Formula  Space group  Method  Result
PtGaAl  F-43m  r2SCAN  imaginary part of the interband dielectric function at 0.5 eV 12; imaginary part of the interband dielectric function at 0.75 eV 29; imaginary part of the interband dielectric function at 1 eV 32; imaginary part of the interband dielectric function at 1.25 eV 15; imaginary part of the interband dielectric function at 1.5 eV 8.0; imaginary part of the interband dielectric function at 2 eV 3.6
Sr2Cu4Ga3Sn  P-4m2  r2SCAN  imaginary part of the interband dielectric function at 0.5 eV 81; imaginary part of the interband dielectric function at 0.75 eV 55; imaginary part of the interband dielectric function at 1 eV 28; imaginary part of the interband dielectric function at 1.25 eV 26; imaginary part of the interband dielectric function at 1.5 eV 33; imaginary part of the interband dielectric function at 2 eV 13
Au2 Sc2 Zr1  P4/mbm, No. 127  r2SCAN  imaginary part of the interband dielectric function at 0.5 eV 66; imaginary part of the interband dielectric function at 0.75 eV 60; imaginary part of the interband dielectric function at 1 eV 50; imaginary part of the interband dielectric function at 1.25 eV 41; imaginary part of the interband dielectric function at 1.5 eV 32; imaginary part of the interband dielectric function at 2 eV 17
Ba1 Ca1 Ir2 Si2  P4mm, No. 99  r²SCAN+rVV10  imaginary part of the interband dielectric function at 3 eV 7.6; imaginary part of the interband dielectric function at 5 eV 5.4
Ge4 La1 Ni6  P6̄m2, No. 187  r2SCAN  imaginary part of the interband dielectric function at 3 eV 13; imaginary part of the interband dielectric function at 5 eV 10
C2 Mo1 Zr1  R3̄m, No. 166  r2SCAN  imaginary part of the interband dielectric function at 3 eV 12; imaginary part of the interband dielectric function at 5 eV 13
Sc2Cu2Ga3  Cmcm  r2SCAN  imaginary part of the interband dielectric function at 3 eV 9.6; imaginary part of the interband dielectric function at 5 eV 11
Ga5 Y2 Zn3  Ibam, No. 72  r2SCAN  imaginary part of the interband dielectric function at 3 eV 20; imaginary part of the interband dielectric function at 5 eV 7.6
B1 Ba1 Ge1 Ir2  I4mm, No. 107  r2SCAN  imaginary part of the interband dielectric function at 0.5 eV 16; imaginary part of the interband dielectric function at 0.75 eV 11; imaginary part of the interband dielectric function at 1 eV 12; imaginary part of the interband dielectric function at 1.25 eV 15; imaginary part of the interband dielectric function at 1.5 eV 18; imaginary part of the interband dielectric function at 2 eV 12
Ag2 Ga1 In4  C2/m, No. 12  r2SCAN  imaginary part of the interband dielectric function at 3 eV 7.5; imaginary part of the interband dielectric function at 5 eV 2.4
Ag3 Mg4 Rh2  P3̄m1, No. 164  r2SCAN  imaginary part of the interband dielectric function at 0.5 eV 91; imaginary part of the interband dielectric function at 0.75 eV 49; imaginary part of the interband dielectric function at 1 eV 34; imaginary part of the interband dielectric function at 1.25 eV 28; imaginary part of the interband dielectric function at 1.5 eV 19; imaginary part of the interband dielectric function at 2 eV 10
Ag3 Au1 Ca4  Pmm2, No. 25  r2SCAN  imaginary part of the interband dielectric function at 0.5 eV 38; imaginary part of the interband dielectric function at 0.75 eV 43; imaginary part of the interband dielectric function at 1 eV 26; imaginary part of the interband dielectric function at 1.25 eV 17; imaginary part of the interband dielectric function at 1.5 eV 11; imaginary part of the interband dielectric function at 2 eV 9.7
Cu1 Pt1 Rh1 Zn1  F4̄3m, No. 216  r2SCAN  imaginary part of the interband dielectric function at 0.5 eV 39; imaginary part of the interband dielectric function at 0.75 eV 29; imaginary part of the interband dielectric function at 1 eV 22; imaginary part of the interband dielectric function at 1.25 eV 22; imaginary part of the interband dielectric function at 1.5 eV 23; imaginary part of the interband dielectric function at 2 eV 20
Y6CP2Te3  C2/m  r2SCAN  imaginary part of the interband dielectric function at 3 eV 7.7; imaginary part of the interband dielectric function at 5 eV 9.7
Ga4 La3 Zn2  C2/m, No. 12  r2SCAN  imaginary part of the interband dielectric function at 0.5 eV 63; imaginary part of the interband dielectric function at 0.75 eV 42; imaginary part of the interband dielectric function at 1 eV 24; imaginary part of the interband dielectric function at 1.25 eV 20; imaginary part of the interband dielectric function at 1.5 eV 15; imaginary part of the interband dielectric function at 2 eV 16
Ge3 Sr1 Ta1  P6₃/mmc, No. 194  r2SCAN  imaginary part of the interband dielectric function at 3 eV 17; imaginary part of the interband dielectric function at 5 eV 8.3